DFT results

cubic BN (space group F-43m), beryllium on the boron site paired with carbon on the nitrogen site, charge -1, spin 1/2, about C3v symmetry, nucleus: B with 4 N at 1.53 to 1.58 Å, 4.08 Å from the atom with the most spin, mean of 3 alike by HSE06 (remark: in a test radical the isotropic part was over 25% off the all-electron value) → A(¹¹B) principal value (smallest in magnitude) 2.60 MHz, intermediate-magnitude principal value of the ¹¹B hyperfine tensor 2.80 MHz, ¹¹B principal hyperfine component A_zz (largest in magnitude) 5.55 MHz, core-polarization contribution to the ¹¹B isotropic hyperfine coupling constant -0.57 MHz